Computed values

[HISS] Co2NiAu6Ga6 (space group R3) (remark: doubtful: it includes the strain energy of another functional's geometry): energy of mixing from CoAu2Ga2 and NiAu2Ga2 in the P3m1 structure = 243.3 meV/atom
[TASK] SrCaGe (space group P4/nmm, #129), (100) slab, 12.2 Å film: electron affinity = 1.44 eV
[PET-OMAD-S (machine-learned potential)] Au3InSbBi (space group P2_1/m, #11) (remark: doubtful: it relaxed to a cell whose proportions differ from the given one's by over 8%): volume = 22.1 Å³ per atom
[MACE-MPA-0 (machine-learned potential)] WNi2Co (space group Ama2, #40): shear modulus (Hill average) = 114.1 GPa, Young's modulus (Hill average) = 297.2 GPa, highest zone-centre vibration of the computed cell = 253.7 cm⁻¹, Poisson's ratio (Hill average) = 0.302, longitudinal speed of sound in a polycrystal = 5.636 km/s, transverse speed of sound in a polycrystal = 3.000 km/s
[r²SCAN+D3(BJ)-ATM+SOC] TiSi2 (space group P3_212, #153): density of states within about 0.4 eV of the Fermi level = 0.381 states/eV per atom
[HISS+SOC] Cs4ZnAs2 (space group R-3m, #166), (11-20) slab, 6.2 Å film: ionization potential = 1.96 eV
[HSE06] Ni6ZnGa8 (space group R-3, #148), Ga_{i} (q = 0) defect, 30-atom cell, from the pure elements (remark: doubtful: it includes the strain energy of another functional's geometry): defect formation energy = 0.42 eV
[WC] MgFe6P4 (space group P-6m2, #187): density of states within about 0.4 eV of the Fermi level = 1.052 states/eV per atom
[r²SCAN+D3(BJ)+SOC] 1T-HfS2 (space group P-3m1), Ge substituting for S, 5.56% Ge (remark: doubtful: the moment doesn't fit the electron count, so bands are partly filled on this k-mesh): net spin moment of the cell = 1.886 μB, largest spin moment on one atom = 0.521 μB, largest orbital moment on one atom, in size = 0.005 μB
[LDA] Hf3PtS4Te4 (space group P2/m), neutral Te vacancy (site 2 of 2), 24-atom cell: density of states within about 0.4 eV of the Fermi level = 0.376 states/eV per atom
[r2SCAN] Ge4Si (space group Cm), neutral Si vacancy (site 2 of 2), 50-atom cell: mean outward shift of the defect site's first shell of neighbours = -0.239 Å, largest shift of a host atom = 0.336 Å
[r²SCAN+SOC] fluorite NpO2, (110) slab, 3.8 Å film: largest spin moment on one atom = 2.882 μB, largest orbital moment on one atom, in size = 1.798 μB
[DD-r²SCANH] AsNbO4 (space group Pc, #7): theoretical widest gap near the Fermi level = 3.760 eV, theoretical gap between filled and empty levels = 3.760 eV
[PBEsol] Ba2CaAu (space group P4/mmm), Cu substituting for Au, 1 in 8: density of states within about 0.4 eV of the Fermi level = 1.023 states/eV per atom
[rVV10] RhTeBr (space group P3m1, #156), sheet, 2 layers (remark: doubtful): ionization potential = 4.56 eV
[HISS] CaPt4Ge2 (space group P4_2/mnm, #136), Pt_{Ge} (q = 0) defect, 28-atom cell: density of states within about 0.4 eV of the Fermi level = 0.308 states/eV per atom
[optPBE-vdW] Sr6NbO8 (space group I4/mmm, #139): density of states within about 0.4 eV of the Fermi level = 0.446 states/eV per atom
[LDA] CsSnF3 (space group Pnma, #62), (010) slab, 6.8 Å film (remark: doubtful: it includes the strain energy of another functional's geometry): surface energy = 0.31 J/m²
[r²SCAN+rVV10] Ti2PSe2 (space group R-3m, #166), sheet, 2 layers: work function = 5.46 eV
[PET-OMAD-S (machine-learned potential)] MgTaIr2 (space group P4/mmm, #123): lowest optical phonon at the zone centre (negative if imaginary) = 94.30 cm⁻¹
[PBEsol] CoGa3 (space group P42/mnm), (100) surface, 15.5 Å film: work function = 4.53 eV
[PBEsol+DMFT] SrCuO2 (space group Cmcm), H substituting for O (3-fold site), 1 in 16: largest lasting moment of a d shell in the paramagnet = 0.583 μB, largest instantaneous moment of a d shell = 0.920 μB
[DD-r²SCANH] β-Y2Si2O7, Sn_{Si} defect, 1 in 6: theoretical widest gap near the Fermi level = 7.930 eV, theoretical gap between filled and empty levels = 7.930 eV
[r2SCAN] InGa6As6Sb (space group Cm, #8): lattice constant a = 7.102 Å, lattice constant b = 4.100 Å, lattice constant c = 23.61 Å
[optB86b-vdW] VMnRuCo (space group F-43m, #216): density of states within about 0.2 eV of the Fermi level = 0.642 states/eV per atom, mean Fermi velocity = 2.550 10⁵ m/s, spin polarisation near the Fermi level = 43.26 %, largest spin moment on one atom = 3.149 μB
[optB88-vdW] LaY4P5 (space group Immm, #71), (100) slab, 8.0 Å film (remark: doubtful): work function = 3.48 eV
[HSE06+D3] Hf3S4Se2 (space group P31m, #157), sheet, 1 layer: ionization potential = 6.58 eV
[PBEsol] HCrO2 (space group Pc), Ni substituting for Cr, 1 in 12 (remark: doubtful: the moment doesn't fit the electron count, so bands are partly filled on this k-mesh): net spin moment of the cell = 1.181 μB, largest spin moment on one atom = 2.416 μB
[r2SCAN] MgHf5N6 (space group C2/m, #12), (010) slab, 9.5 Å film: surface energy = 3.31 J/m²
[PBEsol] ordered Hf0.25Zr0.75O2 (space group Pm, #6): mean electron mass = 0.97 electron masses
[PBEsol] CuAg3Cd2I8 (space group C2, #5): energy of formation = -0.52 eV per atom
[optB88-vdW] Nb3Se2 (space group I4/mmm, #139), sheet, 1 layer: cleavage energy = 0.47 J/m²